First-principles data

Q: What does LDA give for monoclinic Cd6SSe4Te [C2] (remark: doubtful: the gap is so narrow that the bands may be inverted)?
A: The m_h* (harmonic average over directions) is 0.114 m_e.

Task: estimate the r2SCAN result for the tetragonal Ta4AlGe(100) surface [I422] (9.4 Å film).
Answer: workfunction 3.74 eV

Q: What does PBEsol give for I on the Te site (I_Te) (next to 3 K, 1 Sc and 2 Y) in monoclinic K2YScTe4 [P2/m] (1 in 16)?
A: The calculated largest spacing between adjacent energy levels near the Fermi level is 0.976 eV and the calculated energy gap between occupied and unoccupied states is 0.000 eV.

Q: What does r2SCAN give for orthorhombic Pd6CuAl2 [Fmmm]?
A: The atomic volume is 14.1 Å3/atom.

Q: What does r2SCAN give for monoclinic Cd2ZnHg5S2Te6 [Cm]?
A: The enthalpy of formation is -0.34 eV per atom.

Task: estimate the TM result for monoclinic In3Ga2P4Sb [Cm] (remark: doubtful: it includes the strain energy of another functional's geometry).
Answer: enthalpy of formation -0.17 eV per atom

Task: estimate the PBEsol result for the tetragonal Y5Ru4Ni(110) surface [P4/mmm] (9.5 Å film).
Answer: calculated energy band gap 0.00 eV

Q: What does PBEsol give for Co on the Ni site (Co_Ni) in orthorhombic Sr2NiSi3 [Pmm2] (1 in 4)?
A: The density of states within about 0.4 eV of the Fermi energy is 0.460 states/eV per atom.

Q: What does r²SCAN-L give for hexagonal Ta4C2SbAs [P-6m2] (remark: doubtful: it includes the strain energy of another functional's geometry)?
A: The enthalpy of formation is -0.46 eV per atom.

Task: estimate the r2SCAN result for the hexagonal SrPtZn(10-10) surface [P-62m] (18.8 Å film).
Answer: workfunction 2.24 eV

Q: What does r2SCAN give for a neutral Zr vacancy (V_Zr) (site 2 of 2) in hexagonal ZrCuAl [P-6m2] (36-atom cell, from the pure elements)?
A: The ΔE_f is 3.58 eV.

Q: What does r2SCAN give for a neutral Rh vacancy (V_Rh) in tetragonal SrMgRh2Ge2 [P4mm] (24-atom cell)?
A: The density of states within about 0.4 eV of the Fermi energy is 0.408 states/eV per atom.

Task: estimate the r2SCAN result for Zr on the Sc site (Zr_Sc) (next to 3 C) in rhombohedral Sc8C3O [R-3m] (1 in 16).
Answer: a 6.585 Å, lattice constant c 16.26 Å, avg. dopant–NN distance (3 neighbors) 2.250 Å and change in average atomic volume -0.084 %

Task: estimate the BEEF-vdW result for orthorhombic TaVCu [Cmmm].
Answer: enthalpy of formation 0.07 eV per atom

Task: estimate the PBEsol result for W on the Nb site (W_Nb) in rhombohedral TaNbCN [R-3m] (1 in 8).
Answer: density of states within about 0.4 eV of the Fermi energy 0.327 states/eV per atom

Q: What does r2SCAN give for ScPd2In2 [P-3m1]?
A: The a is 4.587 Å, the lattice constant c is 5.486 Å, the ρ_calc is 8.097 g cm⁻³, the average distance from each atom to its closest neighbor is 2.734 Å and the minimum nearest-neighbour distance is 2.725 Å.